sinoite (Si2N2O), O-site Cl (ClO), 1 out of 6 | LDA | net spin magnetization integrated over the cell 1 Bohr magnetons | maximum local spin moment 0.149 Bohr magnetons
WSSe in P-6m2 | PBE+D3(BJ) | lattice constant a 3.214 Å | cell length c 12.47 Å